Simulation summary

| Crystal | Case | Method | Remark | Result |
|---|---|---|---|---|
| antiferrodistortive TiSrO₃ | Va_Ti, charge -3, spin 1/2, about C1 symmetry, nucleus: O with 2 Ti at 1.97 to 2.07 Å and 3 Sr at 2.70 to 2.80 Å, 2.33 Å from the atom with the most spin | r²SCAN on HSE06 geometries | this charge is never the stable one; some of the distortion may be the host's own | quadrupole coupling eQVzz/h of ¹⁷O -4.33 MHz; net spin on the atom (in its Voronoi cell) 0.290 electrons |
| β-Ga₂O₃ | Mn_Ga, charge +1, spin 3/2, on the Ga site with 6 O at a mean 2.00 Å, about Cs symmetry, nucleus: O with 3 Ga at 1.89 to 2.13 Å and 1 Mn at 1.92 Å, 1.92 Å from the atom with the most spin | DD-PBE0 on HSE06 geometries | the sign means little, as η is near 1 | quadrupole coupling eQVzz/h of ¹⁷O 2.92 MHz |